Computed values

formula	space group	case	method	remark	result
trigonal Al1 As1 In1 P1	P3m1, trigonal	(0001)-plane biaxial strain: -0.8%	DFT-PBE	-	elastic strain energy 1.390 meV per atom; direction-averaged in-plane stress σ<sub>ip</sub> (positive for tension) -1.124 GPa
hexagonal S1 Zn1	P6<sub>3</sub>mc, hexagonal	(0001)-plane biaxial strain: +3%	SevenNet-l3i5 (machine-learned potential)	-	elastic strain energy 14.95 meV per atom; direction-averaged in-plane stress σ<sub>ip</sub> (positive for tension) 3.784 GPa
rhombohedral Co3 Pd1	R-3m, rhombohedral	(0001)-plane biaxial strain: -3%	DFT-PBEsol	doubtful	elastic strain energy 35.20 meV per atom
monoclinic Cd4 Hg4 S7 Se1	Pm, monoclinic	(001)-plane biaxial strain: +1%	RPBE	-	elastic strain energy 1.265 meV per atom; direction-averaged in-plane stress σ<sub>ip</sub> (positive for tension) 0.735 GPa
orthorhombic F6 Li1 Mg2 Na1	Amm2, orthorhombic	(100)-plane biaxial strain: -1%	DFT-PBEsol	-	elastic strain energy 1.337 meV per atom; direction-averaged in-plane stress σ<sub>ip</sub> (positive for tension) -1.437 GPa
tetragonal Ag1 La1 Sb2	P4/nmm, tetragonal	(100)-plane biaxial strain: -2.4%	PET-OMAD-S (machine-learned potential)	-	elastic strain energy 9.671 meV per atom; direction-averaged in-plane stress σ<sub>ip</sub> (positive for tension) -2.599 GPa
ScCu2GaO4	P-3m1	+0.8% uniaxial strain along [0001]	DFT-PBEsol	-	elastic strain energy 0.815 meV per atom; uniaxial stress σ (positive in tension) 2.875 GPa
monoclinic Hf1 Si4 Ti1 Zr2	Pm, monoclinic	under biaxial strain of -3% in the (001) plane, other dimensions fixed	PET-OMAD-S (machine-learned potential)	-	elastic strain energy 33.98 meV per atom; direction-averaged in-plane stress σ<sub>ip</sub> (positive for tension) -11.77 GPa
rhombohedral C5 Ge1 Si5 Sn1	R3, rhombohedral	(0001)-plane biaxial strain: +2%	MS2	-	elastic strain energy 13.96 meV per atom; direction-averaged in-plane stress σ<sub>ip</sub> (positive for tension) 8.817 GPa
orthorhombic Fe4 Ni1	Fmmm, orthorhombic	under biaxial strain of +2% in the (001) plane, other dimensions fixed	EAM (force field)	-	elastic strain energy 12.86 meV per atom; direction-averaged in-plane stress σ<sub>ip</sub> (positive for tension) 8.722 GPa
monoclinic Hf1 S3	P2<sub>1</sub>/m, monoclinic	-2% axial strain in the [001] direction	CHGNet 0.3.0+D3(BJ) (machine-learned potential)	-	elastic strain energy 0.839 meV per atom; uniaxial stress σ (positive in tension) -0.609 GPa
orthorhombic Co3 Ni2 Si10	Immm, orthorhombic	+2.4% axial strain in the [100] direction	PET-OMat-S (machine-learned potential)	-	elastic strain energy 3.616 meV per atom; uniaxial stress σ (positive in tension) 3.842 GPa
rhombohedral Al2 As1 Sb1	R3m, rhombohedral	(0001)-plane biaxial strain: +0.75%	PBE+D3(BJ)	-	elastic strain energy 1.060 meV per atom; direction-averaged in-plane stress σ<sub>ip</sub> (positive for tension) 0.973 GPa
rhombohedral Cl4 Pb1 Sn1	R-3m, rhombohedral	(11-20)-plane biaxial strain: -2.4%	DFT-PBE	-	elastic strain energy 5.223 meV per atom; direction-averaged in-plane stress σ<sub>ip</sub> (positive for tension) -1.268 GPa
trigonal As1 In6 Sb5	P3m1, trigonal	(0001)-plane biaxial strain: +2%	PET-OMat-S (machine-learned potential)	-	elastic strain energy 7.051 meV per atom; direction-averaged in-plane stress σ<sub>ip</sub> (positive for tension) 1.504 GPa
AuCu9Ga2	P3m1	-0.8% biaxial strain in the (0001) plane	PET-OMAD-S (machine-learned potential)	-	elastic strain energy 1.216 meV per atom; direction-averaged in-plane stress σ<sub>ip</sub> (positive for tension) -1.931 GPa
tetragonal Mg1 O2 Zn1	P4/mmm, tetragonal	(001)-plane biaxial strain: +0.75%	rigid-ion Morse (force field)	-	elastic strain energy 1.077 meV per atom; direction-averaged in-plane stress σ<sub>ip</sub> (positive for tension) 2.397 GPa
Ga1 P1	-	(001)-plane biaxial strain: -2%	PBEsol+D3(BJ)	-	elastic strain energy 7.470 meV per atom; direction-averaged in-plane stress σ<sub>ip</sub> (positive for tension) -2.990 GPa
Ca2In3As3	P4mm	-0.5% uniaxial strain along [110]	SevenNet-l3i5 (machine-learned potential)	-	elastic strain energy 0.028 meV per atom; uniaxial stress σ (positive in tension) -0.073 GPa
orthorhombic Co4 Hf1 Nb1 Si4	Cmmm, orthorhombic	(010)-plane biaxial strain: +0.8%	MACE-MPA-0 (machine-learned potential)	-	elastic strain energy 1.489 meV per atom; direction-averaged in-plane stress σ<sub>ip</sub> (positive for tension) 2.244 GPa
trigonal Cr1 N4 Nb1 W2	P3m1, trigonal	under biaxial strain of +2% in the (0001) plane, other dimensions fixed	CHGNet 0.3.0 (machine-learned potential)	-	elastic strain energy 13.75 meV per atom; direction-averaged in-plane stress σ<sub>ip</sub> (positive for tension) 9.844 GPa
CaCl2-type PtO<sub>2</sub>	-	(001)-plane biaxial strain: +2.4%	DFT-PBE	-	elastic strain energy 12.54 meV per atom; direction-averaged in-plane stress σ<sub>ip</sub> (positive for tension) 7.619 GPa
orthorhombic Co1 Ni1 Pt2	Cmmm, orthorhombic	(100)-plane biaxial strain: +0.75%	PET-OMat-S (machine-learned potential)	not the ground state	elastic strain energy 1.750 meV per atom; direction-averaged in-plane stress σ<sub>ip</sub> (positive for tension) 2.760 GPa
rock-salt SnSe	Fm-3m, cubic	(110)-plane biaxial strain: -2.4%	PET-OMat-S (machine-learned potential)	-	elastic strain energy 8.296 meV per atom; direction-averaged in-plane stress σ<sub>ip</sub> (positive for tension) -2.084 GPa
trigonal Ga1 In3 Se2 Te2	P3m1, trigonal	-4.5% [1-100] uniaxial strain, lateral dimensions fixed	PBE+D3(BJ)	-	elastic strain energy 12.74 meV per atom; uniaxial stress σ (positive in tension) -3.032 GPa
tetragonal In2 N5 Sc3	I4/mmm, tetragonal	(001)-plane biaxial strain: +0.5%	RPBE	-	elastic strain energy 0.509 meV per atom; direction-averaged in-plane stress σ<sub>ip</sub> (positive for tension) 1.470 GPa
GaAl3N4	C2/m	-1% biaxial strain in the (001) plane	SevenNet-0+D3(BJ) (machine-learned potential)	-	elastic strain energy 2.523 meV per atom; direction-averaged in-plane stress σ<sub>ip</sub> (positive for tension) -4.096 GPa
PdSe2O5	C2/c	+2.25% shear strain between [001] and [010]	rev-vdW-DF2	-	elastic strain energy 0.564 meV per atom; shear stress τ 0.553 GPa
orthorhombic Ba1 O6 Pb1 Sn2	Amm2, orthorhombic	(100)-plane biaxial strain: -3%	PET-OMat-S (machine-learned potential)	-	elastic strain energy 22.91 meV per atom; direction-averaged in-plane stress σ<sub>ip</sub> (positive for tension) -9.039 GPa
Mo2 Se1 Te3	-	ultrathin sheet, +1% uniaxial strain along the shortest lattice vector, other dimensions fixed	DFT-PBE	-	elastic strain energy 0.812 meV per atom; uniaxial stress (tension positive) 0.855 N/m
hexagonal Lu1 O3 Y1	P6<sub>3</sub>/mmc, hexagonal	-3.6% [0001] uniaxial strain, lateral dimensions fixed	MACE-MPA-0 (machine-learned potential)	-	elastic strain energy 13.44 meV per atom; uniaxial stress σ (positive in tension) -8.346 GPa
orthorhombic Hf1 Se4 Ti1	Cmmm, orthorhombic	+3% axial strain in the [100] direction	PET-MAD-S 1.6 (machine-learned potential)	-	elastic strain energy 9.403 meV per atom; uniaxial stress σ (positive in tension) 4.061 GPa